amorphous phase of InGaZnO4 (270 K/ps quench), O atom (neighbours Zn at 1.92 Å (which has 4 O), Zn at 2.03 Å (4 O), In at 2.09 Å (6 O), In at 2.28 Å (6 O); 1.77 Å from the defect) at an O vacancy (charge +2; the missing O was bonded to 1 In, 1 Ga and 2 Zn; nearest metals Zn at 1.6 Å, In at 2.3 Å, Zn at 2.3 Å, Ga at 2.7 Å and In at 3.4 Å); r²SCAN (remark: not checked against measurements; a learned potential made the glass; without the cell's charged background, about 0.2 eV higher per unit of positive charge; with the core hole its sign may differ); initial-state ΔBE(O 1s) vs. the O mean in the defect-free film: 0.56 eV; defect-induced initial-state shift in the O 1s binding energy of the same atom: 1.02 eV